DFT results

BEEF-vdW, on RPBE's structures predicts that the (100) surface of Ni4Ta2O9 in Pbcn (slab: large) has an adsorption energy of H by BEEF-vdW of -0.56 eV, an adsorption energy of O by BEEF-vdW of 1.98 eV and an adsorption energy of H less that of O by BEEF-vdW of -2.54 eV. BEEF-vdW, on RPBE's structures predicts that the (110) facet of Co2FeSi in Fm-3m, No. 225 has an adsorption energy of H by BEEF-vdW of -0.51 eV, an adsorption energy of S by BEEF-vdW of -2.17 eV and an adsorption energy of H less that of S by BEEF-vdW of 1.66 eV. BEEF-vdW, on RPBE's structures gives the (110) facet of B2 FeCo in Pm-3m, No. 221 (slab: large) an adsorption energy of H by BEEF-vdW of -0.40 eV, an adsorption energy of Cl by BEEF-vdW of -1.57 eV and an adsorption energy of H less that of Cl by BEEF-vdW of 1.17 eV. BEEF-vdW, on RPBE's structures predicts that the (311) surface of ScZrFe4 in F-43m has an adsorption energy of H by BEEF-vdW of -0.83 eV, an adsorption energy of S by BEEF-vdW of -3.38 eV and an adsorption energy of H less that of S by BEEF-vdW of 2.54 eV. BEEF-vdW, on RPBE's structures gives the (112) facet of Li2Pd3Cu3 in Pmmm, No. 47 an adsorption energy of H by BEEF-vdW of -0.31 eV, an adsorption energy of CO by BEEF-vdW of -1.23 eV and an adsorption energy of H less that of CO by BEEF-vdW of 0.92 eV. BEEF-vdW, on RPBE's structures predicts that the (110) facet of Ni2RhS4 in Imma, No. 74 has an adsorption energy of H by BEEF-vdW of -0.18 eV, an adsorption energy of S by BEEF-vdW of 0.24 eV and an adsorption energy of H less that of S by BEEF-vdW of -0.42 eV. BEEF-vdW, on RPBE's structures gives the (100) facet of Zr4CoCu in P4/mcc, No. 124 an adsorption energy of H by BEEF-vdW of -0.90 eV. BEEF-vdW, on RPBE's structures predicts that the (114) facet of HfNi2Si3 in I4/mmm, No. 139 has an adsorption energy of H by BEEF-vdW of -0.67 eV.